Computed values

Formula, Symmetry, Theory, Result, expt.
Sr₂WO₄F₂, "P-1, #2", r2SCAN, ρ 5.50 g/cm^3; energy relative to competing phases 32 meV atom⁻¹; cohesive energy per atom 6.05 eV per atom, -
ThUS3, Pnma, PBE, ρ 8.36 g/cm^3; energy relative to competing phases 51 meV atom⁻¹; cohesive energy per atom 6.06 eV per atom; total density of states (TDOS) at E_F 1.03 per eV per atom, -
Li3TaSe4, P-43m, PBE, ρ 3.42 g/cm^3; energy relative to competing phases -19 meV atom⁻¹; cohesive energy per atom 3.98 eV per atom, -
Ta₃MnFe₂ intermetallic, "P-3m1, #164", PBE, ρ 13.67 g/cm^3; energy relative to competing phases 39 meV atom⁻¹; cohesive energy per atom 6.54 eV per atom; total density of states (TDOS) at E_F 0.76 per eV per atom, -
sodium manganese tungsten bromide NaMnWBr₆, "P312, #149", r2SCAN+U, ρ 4.69 g/cm^3; energy relative to competing phases 4 meV atom⁻¹, -
lithium iron oxide Li₃Fe₅O₁₂, "R3, #146", r2SCAN, ρ 4.49 g/cm^3; cohesive energy per atom 4.69 eV per atom, -
yttrium cobalt silicide YCoSi₂, "Cmcm, #63", r2SCAN, ρ 5.33 g/cm^3; energy relative to competing phases 61 meV atom⁻¹; cohesive energy per atom 5.24 eV per atom; total density of states (TDOS) at E_F 0.29 per eV per atom, -
RbTiCl3, P63/mmc, r2SCAN+rVV10, ρ 3.13 g/cm^3; energy relative to competing phases -36 meV atom⁻¹; cohesive energy per atom 4.03 eV per atom, -
bismuth telluride iodide, "P3m1, #156", r2SCAN, ρ 6.32 g/cm^3; energy relative to competing phases -31 meV atom⁻¹; cohesive energy per atom 2.36 eV per atom, density 6.91 g/cm³
CrOsO4, Cmmm, r2SCAN, ρ 8.27 g/cm^3; cohesive energy per atom 5.50 eV per atom; total density of states (TDOS) at E_F 0.34 per eV per atom, -
Na₅Sn₂ intermetallic, "R-3m, #166", r2SCAN, ρ 3.11 g/cm^3; energy relative to competing phases -1 meV atom⁻¹; cohesive energy per atom 1.94 eV per atom; total density of states (TDOS) at E_F 0.25 per eV per atom, -
potassium iron oxide K₃FeO₂, "P4₂/mnm, #136", r2SCAN, ρ 2.56 g/cm^3; energy relative to competing phases 34 meV atom⁻¹; cohesive energy per atom 3.39 eV per atom, -